- YGa2Al3N6 [P3m1]: GLLB-SC calculated band gap 3.4 eV
- NbTi2VS8 [P2/m]: SevenNet-0 (machine-learned potential) formation enthalpy -1.0 eV per atom
- ZrFe4Sb2 [P42/mnm]: GGA-PBE formation enthalpy -0.1 eV per atom
- InGaSe3 [R3c]: GGA-PBE cell volume per atom 25 A^3/atom